Crystal & System & Functional & Remark & Result \\
\hline
splitting of chemisorbed HCl into chlorine and hydrogen adatoms on Mo(110) pre-covered by chlorine at 5.3 atoms/nm² & surface cell area 1.12 nm² & harmonic transition-state theory on RPBE//rev-vdW-DF2 & an adsorbed state may be short-lived; the saddle is mainly another motion than the bond's breaking; the reactant is unbound in this method, so this means little & decadic logarithm of the forward rate coefficient in s⁻¹ at 200 °C 11.5; decadic logarithm of the forward rate coefficient in s⁻¹ at 300 °C 11.9; decadic logarithm of the forward rate coefficient in s⁻¹ at 400 °C 12.2 \\
elementary step CHCHC* → CHC* + CH* on Rh(111) at an O precoverage of 7.9 nm⁻² & surface cell area 1.01 nm² & harmonic transition-state theory on rev-vdW-DF2 & this method missed its lab check on clean surfaces' barriers; the layer rearranges into a higher form than its reference, and a lower one may exist; the search may have missed a lower arrangement of the layer & decadic logarithm of the forward rate coefficient in s⁻¹ at 200 °C -1.5; decadic logarithm of the forward rate coefficient in s⁻¹ at 300 °C 1.1; decadic logarithm of the forward rate coefficient in s⁻¹ at 400 °C 3.0; base-10 logarithm of the per-site reverse rate constant in s⁻¹ at 300 °C and unit coverages 4.0 \\
NH* dissociation to H* and N* on the Co/Si-terminated CoSi$_{2}$(110) surface & - & harmonic transition-state theory on RPBE//rev-vdW-DF2 & - & decadic logarithm of the forward rate coefficient in s⁻¹ at 200 °C -3.9; decadic logarithm of the forward rate coefficient in s⁻¹ at 300 °C -0.9; decadic logarithm of the forward rate coefficient in s⁻¹ at 400 °C 1.2; base-10 logarithm of the per-site reverse rate constant in s⁻¹ at 300 °C and unit coverages 7.3 \\
SiH$_{3}$OC(CH$_{3}$)(CHC(CH$_{3}$)(O))(ads) → SiH$_{2}$OC(CH$_{3}$)(CHC(CH$_{3}$)(O))(ads) + H(ads) on NiSi(111) (Ni/Si-terminated) & - & harmonic transition-state theory on optB88-vdW//rev-vdW-DF2 & the same calculation in rev-vdW-DF2 missed its lab check on barriers; a lower, chelated state may have been missed; the barrier may be too low, as DFT didn't follow the whole path & decadic logarithm of the forward rate coefficient in s⁻¹ at 200 °C 9.7; decadic logarithm of the forward rate coefficient in s⁻¹ at 300 °C 10.1; decadic logarithm of the forward rate coefficient in s⁻¹ at 400 °C 10.5 \\
reaction Ru(CH3C(CH2)CC(CH2)CH3)(EtCp)* → Ru(EtCp)* + CH3C(CH2)CC(CH2)CH3* on Ru(10-11) & - & harmonic transition-state theory on optB88-vdW//rev-vdW-DF2 & the same calculation in rev-vdW-DF2 missed its lab check on barriers & decadic logarithm of the forward rate coefficient in s⁻¹ at 200 °C 10.8; decadic logarithm of the forward rate coefficient in s⁻¹ at 300 °C 11.2; decadic logarithm of the forward rate coefficient in s⁻¹ at 400 °C 11.5; base-10 logarithm of the per-site reverse rate constant in s⁻¹ at 300 °C and unit coverages 3.5 \\
PO* dissociation to O* and P* on the Co/Si-terminated CoSi(100) surface & - & harmonic transition-state theory on RPBE//rev-vdW-DF2 & - & decadic logarithm of the forward rate coefficient in s⁻¹ at 200 °C 10.5; decadic logarithm of the forward rate coefficient in s⁻¹ at 300 °C 10.9; decadic logarithm of the forward rate coefficient in s⁻¹ at 400 °C 11.2; base-10 logarithm of the per-site reverse rate constant in s⁻¹ at 300 °C and unit coverages 9.8 \\
C$_{2}$H$_{5}$(ads) → CH$_{3}$CH(ads) + H(ads) on Si-terminated NiSi$_{2}$(111) & - & harmonic transition-state theory on r2SCAN+rVV10//rev-vdW-DF2 & the same calculation in rev-vdW-DF2 missed its lab check on barriers & decadic logarithm of the forward rate coefficient in s⁻¹ at 200 °C -6.2; decadic logarithm of the forward rate coefficient in s⁻¹ at 300 °C -2.9; decadic logarithm of the forward rate coefficient in s⁻¹ at 400 °C -0.6; base-10 logarithm of the per-site reverse rate constant in s⁻¹ at 300 °C and unit coverages 5.9 \\
the reaction CH3CH2CH2* → CH3CHCH2* + H* on Si-terminated C54-TiSi2(111) & - & harmonic transition-state theory on optB88-vdW//rev-vdW-DF2 & the same calculation in rev-vdW-DF2 missed its lab check on barriers & decadic logarithm of the forward rate coefficient in s⁻¹ at 200 °C 0.7; decadic logarithm of the forward rate coefficient in s⁻¹ at 300 °C 2.9; decadic logarithm of the forward rate coefficient in s⁻¹ at 400 °C 4.4; base-10 logarithm of the per-site reverse rate constant in s⁻¹ at 300 °C and unit coverages 6.5 \\
the reaction CH3CH(CH3)O* → CH3C(CH3)O* + H* on Al-terminated γ-TiAl(110) & - & harmonic transition-state theory on optB88-vdW//rev-vdW-DF2 & the same calculation in rev-vdW-DF2 missed its lab check on barriers & decadic logarithm of the forward rate coefficient in s⁻¹ at 200 °C -3.6; decadic logarithm of the forward rate coefficient in s⁻¹ at 300 °C -0.8; decadic logarithm of the forward rate coefficient in s⁻¹ at 400 °C 1.1; base-10 logarithm of the per-site reverse rate constant in s⁻¹ at 300 °C and unit coverages -0.4 \\
MoO(NH$_{3}$)* → MoO(NH$_{2}$)* + H* on the Mo/N-terminated β-Mo$_{2}$N(001) surface & - & harmonic transition-state theory on optB88-vdW//rev-vdW-DF2 & the same calculation in rev-vdW-DF2 missed its lab check on barriers & decadic logarithm of the forward rate coefficient in s⁻¹ at 200 °C 8.6; decadic logarithm of the forward rate coefficient in s⁻¹ at 300 °C 9.2; decadic logarithm of the forward rate coefficient in s⁻¹ at 400 °C 9.7; base-10 logarithm of the per-site reverse rate constant in s⁻¹ at 300 °C and unit coverages -1.6 \\
elementary step Ir(cyclo[CCHCHCHCH])(CO)$_{2}$(ads) → Ir(CO)$_{2}$(ads) + cyclo[CCHCHCHCH](ads) on the Ir(211) surface & - & harmonic transition-state theory on optB88-vdW//rev-vdW-DF2 & the same calculation in rev-vdW-DF2 missed its lab check on barriers; no saddle, and the path may rise further & decadic logarithm of the forward rate coefficient in s⁻¹ at 200 °C 7.4; decadic logarithm of the forward rate coefficient in s⁻¹ at 300 °C 8.3; decadic logarithm of the forward rate coefficient in s⁻¹ at 400 °C 9.0; base-10 logarithm of the per-site reverse rate constant in s⁻¹ at 300 °C and unit coverages 9.0 \\
the reaction SiH3I* → SiH3* + I* on Si-terminated IrSi(011) (axes b < a < c) & - & harmonic transition-state theory on r2SCAN+rVV10//rev-vdW-DF2 & the same calculation in rev-vdW-DF2 missed its lab check on barriers; the saddle has no imaginary mode on a rigid slab; it probably has a faster way to split; the saddle is mainly another motion than the bond's breaking & decadic logarithm of the forward rate coefficient in s⁻¹ at 200 °C 11.9; decadic logarithm of the forward rate coefficient in s⁻¹ at 300 °C 12.0; decadic logarithm of the forward rate coefficient in s⁻¹ at 400 °C 12.0; base-10 logarithm of the per-site reverse rate constant in s⁻¹ at 300 °C and unit coverages -3.7; log10 of the reaction probability per incident gas molecule at 300 °C 0.0 \\
the reaction Al(CH3CH(CH2)CH3)2(CH3)* → Al(CH3CH(CH2)CH3)(CH3)* + CH3CH(CH2)CH3* on Al-terminated Al3Ti(110) & - & harmonic transition-state theory on RPBE//rev-vdW-DF2 & the reactant is unbound in this method, so this means little & decadic logarithm of the forward rate coefficient in s⁻¹ at 200 °C 8.8; decadic logarithm of the forward rate coefficient in s⁻¹ at 300 °C 9.4; decadic logarithm of the forward rate coefficient in s⁻¹ at 400 °C 9.9 \\
H-transfer step from adsorbed CHNH$_{2}$ to the Pt(111) surface, CHNH$_{2}$* → CHNH* + H* & - & harmonic transition-state theory on r2SCAN+rVV10//rev-vdW-DF2 & the same calculation in rev-vdW-DF2 missed its lab check on barriers & decadic logarithm of the forward rate coefficient in s⁻¹ at 200 °C 4.5; decadic logarithm of the forward rate coefficient in s⁻¹ at 300 °C 6.1; decadic logarithm of the forward rate coefficient in s⁻¹ at 400 °C 7.2; base-10 logarithm of the per-site reverse rate constant in s⁻¹ at 300 °C and unit coverages 5.1 \\
*SiBr$_{2}$CH$_{3}$ → *CH$_{3}$ + *SiBr$_{2}$ on the Si-terminated (110) facet of Mo$_{3}$Si & - & harmonic transition-state theory on rev-vdW-DF2 & this method missed its lab check on barriers & decadic logarithm of the forward rate coefficient in s⁻¹ at 200 °C -0.6; decadic logarithm of the forward rate coefficient in s⁻¹ at 300 °C 1.7; decadic logarithm of the forward rate coefficient in s⁻¹ at 400 °C 3.3; base-10 logarithm of the per-site reverse rate constant in s⁻¹ at 300 °C and unit coverages 4.5 \\
Al(C$_{2}$H$_{5}$)$_{3}$Br* dissociation into Al(C$_{2}$H$_{5}$)$_{2}$Br* and C$_{2}$H$_{5}$* on the Al/Sc-terminated Al$_{3}$Sc(111) surface & - & harmonic transition-state theory on optB88-vdW//rev-vdW-DF2 & the same calculation in rev-vdW-DF2 missed its lab check on barriers; DFT didn't follow the whole path & decadic logarithm of the forward rate coefficient in s⁻¹ at 200 °C 8.0; decadic logarithm of the forward rate coefficient in s⁻¹ at 300 °C 8.7; decadic logarithm of the forward rate coefficient in s⁻¹ at 400 °C 9.1; base-10 logarithm of the per-site reverse rate constant in s⁻¹ at 300 °C and unit coverages 4.9 \\